Calculated properties

* Ga₄As₃N [P4̄3m, #215], neutral As antisite on the Ga site (As_Ga), 32-site supercell: DFT-PBEsol (remark: doubtful) electronic density of states near the Fermi level (within about 0.4 eV) 0.074 states/eV per atom
* TaWS₃Te [P3m1, #156], neutral Te vacancy (V_Te), 24-site supercell: DFT (LDA) electronic density of states near the Fermi level (within about 0.4 eV) 0.438 states/eV per atom